First-principles data

With PBEsol on HSE06 geometries, we obtain for a pair made of a substitutional As impurity at the N site and a substitutional Li impurity at the Ga site in wurtzite gallium nitride [P63mc, #186] (charge -1, spin 1/2, about C3v symmetry, nucleus: Ga with 4 N at 1.89 to 1.97 Å, 3.57 Å from the atom with the most spin, mean of 6 alike) a ⁶⁹Ga quadrupole coupling constant of -18.9 MHz and a N↑ − N↓ in the atom's Voronoi cell of -0.001 electrons.
Calculations on BP (F-43m) with Ge on 1.56% of the P sites (6.7×10²⁰ cm⁻³) (periodic array of neutral dopants, at the undoped r2SCAN lattice, no spin-orbit coupling) with TASK on r²SCAN geometries (remark: the same calculation in HSE06 missed its lab check) yield a hole optical effective mass of 0.371 m₀ and a bare plasma frequency ωp of 1.58 eV.